Computed values

formula, case, theory, result
polar orthorhombic (Pca21) ZrO2 with Ti on 6.25% of the cation sites, "(111) film at -3% biaxial strain, one quasi-random Zr30Ti2O64 cell", r2SCAN+rVV10, mean BEC of Ti 5.24 e; mean BEC of Zr 5.39 e; mean BEC of O -2.69 e
HfO₂:Ti (6.25 cat%) in the monoclinic P21/c phase, "clamped to the polar phase's (001) plane at +3% biaxial strain, in its own lowest orientation, one quasi-random Hf30Ti2O64 cell", r2SCAN+rVV10, mean BEC of Ti 5.05 e; mean BEC of Hf 5.15 e; mean BEC of O -2.57 e